DFT results

RbNa2CrH6 (Pnnm)
functional: r2SCAN meta-GGA
formation energy: -0.24 eV per atom

LuMnPO (Pmc2_1)
functional: r2SCAN shifted to the HSE06 gap
refractive index at long wavelengths: 3.63
electronic permittivity: 13.2
refractive index at 589 nm: 3.69
birefringence at long wavelengths: 1.558
birefringence at 589 nm: 1.569
onset of direct absorption at 1 per μm: 0.43 eV